{"formula": "threefold-coordinated Si atom with one dangling bond and three O neighbours, near the interface between SiO2 and Si0.75Ge0.25(001) strained to the Si lattice", "case": "3.6 Å into the amorphous SiO2 from interface 2, total charge +1, reaction: Si-H → bare Si + H on a nearby anion", "xc": "r²SCAN + harmonic transition-state theory", "remark": "one path at one site in one model; a carrier stays in the bands, so the reacting atoms have another charge; only H's modes are counted; no tunnelling; the same calculation in HSE06 missed its lab check", "kinetic isotope effect on the forward rate, hydrogen over deuterium (at 125 °C)": 2.1, "kinetic isotope effect on the forward rate, hydrogen over deuterium (at 400 °C)": 1.7, "kinetic isotope effect on the reverse rate, hydrogen over deuterium (at 125 °C)": 3.8, "kinetic isotope effect on the reverse rate, hydrogen over deuterium (at 400 °C)": 2.4}
{"formula": "Si dangling bond (three O back bonds) near the SiO2/Si(001) interface (model 3)", "case": "3.6 Å into the amorphous SiO2 from interface 2, total charge 0, reaction: Si-H + NH3 → Si-NH2 + H2", "xc": "r²SCAN + harmonic transition-state theory", "remark": "one path at one site in one model; the reactants have a lower arrangement; only H's modes are counted; no tunnelling; not checked against measurements", "kinetic isotope effect on the forward rate, hydrogen over deuterium (at 125 °C)": 4.9, "kinetic isotope effect on the forward rate, hydrogen over deuterium (at 400 °C)": 2.7}
{"formula": "O vacancy near the amorphous HfO2/amorphous SiO2 interface", "case": "0.6 Å into the amorphous HfO2 from interface 2, total charge 0, reaction: the O vacancy + H2 → 2 H on its cations", "xc": "r²SCAN + harmonic transition-state theory", "remark": "one path at one site in one model; only H's modes are counted, with one too many at the saddle; no tunnelling; not checked against measurements", "kinetic isotope effect on the forward rate, hydrogen over deuterium (at 125 °C)": 0.9, "kinetic isotope effect on the forward rate, hydrogen over deuterium (at 400 °C)": 1.0, "kinetic isotope effect on the reverse rate, hydrogen over deuterium (at 125 °C)": 0.7, "kinetic isotope effect on the reverse rate, hydrogen over deuterium (at 400 °C)": 0.8}
{"formula": "silicon dangling bond backed by one germanium, one oxygen and one silicon atom near the interface of HfO2/SiO2 on Si0.5Ge0.5(001) strained to the silicon lattice", "case": "0.4 Å into the Si0.5Ge0.5 from interface 4, the lower (001) face of Si0.5Ge0.5 against SiO2, total charge 0, reaction: Si-H + HF → Si-F + H2", "xc": "r²SCAN + harmonic transition-state theory", "remark": "one path at one site in one model; only H's modes are counted; no tunnelling; not checked against measurements", "kinetic isotope effect on the forward rate, hydrogen over deuterium (at 125 °C)": 3.3, "kinetic isotope effect on the forward rate, hydrogen over deuterium (at 400 °C)": 2.2, "kinetic isotope effect on the reverse rate, hydrogen over deuterium (at 125 °C)": 2.0, "kinetic isotope effect on the reverse rate, hydrogen over deuterium (at 400 °C)": 1.9}
{"formula": "O vacancy near the Al2O3/As-terminated GaAs(001) interface", "case": "5.9 Å into the amorphous Al2O3 from interface 1, the upper As-terminated (001) face of GaAs against Al2O3, total charge +1, reaction: H in the O vacancy → the vacancy + H on a nearby anion", "xc": "r²SCAN + harmonic transition-state theory", "remark": "one path at one site in one model; may include a change elsewhere in the stack; only H's modes are counted; no tunnelling; not checked against measurements", "kinetic isotope effect on the forward rate, hydrogen over deuterium (at 125 °C)": 1.8, "kinetic isotope effect on the forward rate, hydrogen over deuterium (at 400 °C)": 1.6}
{"formula": "a regular Hf-O bond near the interface of HfO2 on Si(001)", "case": "1.7 Å into the amorphous HfO2 from interface 1, the upper (001) face of Si against HfO2, total charge 0, reaction: among the atoms of Hf-O + HF, a step that breaks Si-O, O-Hf, O-H and Hf-F and forms Si-F, O-H and O-Hf", "xc": "r²SCAN + harmonic transition-state theory", "remark": "one path at one site in one model; a more direct path may be much lower; an end point may not be fully relaxed; only H's modes are counted; no tunnelling; not checked against measurements", "kinetic isotope effect on the forward rate, hydrogen over deuterium (at 125 °C)": 1.2, "kinetic isotope effect on the forward rate, hydrogen over deuterium (at 400 °C)": 1.2, "kinetic isotope effect on the reverse rate, hydrogen over deuterium (at 125 °C)": 1.4, "kinetic isotope effect on the reverse rate, hydrogen over deuterium (at 400 °C)": 1.4}
{"formula": "an O vacancy near the interface of Al2O3 on Al0.25Ga0.75N(0001)", "case": "2.9 Å into the amorphous Al2O3 from interface 2, the N face, (000-1), of Al0.25Ga0.75N against Al2O3, total charge +1, reaction: H in the O vacancy → the vacancy + H on a nearby anion", "xc": "r²SCAN + harmonic transition-state theory", "remark": "one path at one site in one model; only H's modes are counted; no tunnelling; not checked against measurements", "kinetic isotope effect on the forward rate, hydrogen over deuterium (at 125 °C)": 2.1, "kinetic isotope effect on the forward rate, hydrogen over deuterium (at 400 °C)": 1.7, "kinetic isotope effect on the reverse rate, hydrogen over deuterium (at 125 °C)": 3.8, "kinetic isotope effect on the reverse rate, hydrogen over deuterium (at 400 °C)": 2.4}
{"formula": "V_O near the SiO2/4H-SiC(11-20) interface", "case": "3.2 Å into the amorphous SiO2 from interface 1, total charge 0, reaction: Si-Si + H2 → Si-H + H-Si", "xc": "r²SCAN + harmonic transition-state theory", "remark": "one path at one site in one model; may include a change elsewhere in the stack; only H's modes are counted; no tunnelling; not checked against measurements", "kinetic isotope effect on the forward rate, hydrogen over deuterium (at 125 °C)": 1.7, "kinetic isotope effect on the forward rate, hydrogen over deuterium (at 400 °C)": 1.8, "kinetic isotope effect on the reverse rate, hydrogen over deuterium (at 125 °C)": 2.5, "kinetic isotope effect on the reverse rate, hydrogen over deuterium (at 400 °C)": 1.9}
{"formula": "Ga dangling bond back-bonded to three N atoms near the Al2SiO5/GaN(0001) interface", "case": "0.9 Å into the GaN from interface 1, the Ga face, (0001), of GaN against Al2SiO5, total charge 0, reaction: among the atoms of Ga• + H2, a step that breaks H-H and forms Ga-H", "xc": "r²SCAN + harmonic transition-state theory", "remark": "one path at one site in one model; a more direct path may be much lower; only H's modes are counted; no tunnelling; not checked against measurements", "kinetic isotope effect on the forward rate, hydrogen over deuterium (at 125 °C)": 4.4, "kinetic isotope effect on the forward rate, hydrogen over deuterium (at 400 °C)": 2.6}
{"formula": "an O vacancy near the interface of amorphous Hf0.5Zr0.5O2 on amorphous SiO2", "case": "5.6 Å into the amorphous Hf0.5Zr0.5O2 from interface 1, total charge +1, reaction: H in the O vacancy → the vacancy + H on a nearby anion", "xc": "r²SCAN + harmonic transition-state theory", "remark": "one path at one site in one model; an end point may not be fully relaxed; may include a change elsewhere in the stack; a lower spin state wasn't relaxed; only H's modes are counted; no tunnelling; not checked against measurements", "kinetic isotope effect on the forward rate, hydrogen over deuterium (at 125 °C)": 1.8, "kinetic isotope effect on the forward rate, hydrogen over deuterium (at 400 °C)": 1.5, "kinetic isotope effect on the reverse rate, hydrogen over deuterium (at 125 °C)": 3.7, "kinetic isotope effect on the reverse rate, hydrogen over deuterium (at 400 °C)": 2.2}
{"formula": "O vacancy near the interface of SiO2 on Si-strained Si0.5Ge0.5(001)", "case": "2.0 Å into the amorphous SiO2 from interface 1, total charge 0, reaction: Si-Si + H2 → Si-H + H-Si", "xc": "r²SCAN + harmonic transition-state theory", "remark": "one path at one site in one model; may include a change elsewhere in the stack; only H's modes are counted; no tunnelling; not checked against measurements", "kinetic isotope effect on the forward rate, hydrogen over deuterium (at 125 °C)": 2.3, "kinetic isotope effect on the forward rate, hydrogen over deuterium (at 400 °C)": 2.2, "kinetic isotope effect on the reverse rate, hydrogen over deuterium (at 125 °C)": 2.7, "kinetic isotope effect on the reverse rate, hydrogen over deuterium (at 400 °C)": 1.9}
{"formula": "vacant O site near the amorphous SiO2/monolayer MoS2 interface", "case": "8.0 Å into the amorphous SiO2 from interface 1, total charge 0, reaction: Si-Si + H2O → Si-OH + H-Si", "xc": "r²SCAN+rVV10 + harmonic transition-state theory", "remark": "one path at one site in one model; may include a change elsewhere in the stack; only H's modes are counted, with one too many at the saddle; no tunnelling; not checked against measurements", "kinetic isotope effect on the forward rate, hydrogen over deuterium (at 125 °C)": 1.6, "kinetic isotope effect on the forward rate, hydrogen over deuterium (at 400 °C)": 1.3, "kinetic isotope effect on the reverse rate, hydrogen over deuterium (at 125 °C)": 0.9, "kinetic isotope effect on the reverse rate, hydrogen over deuterium (at 400 °C)": 0.9}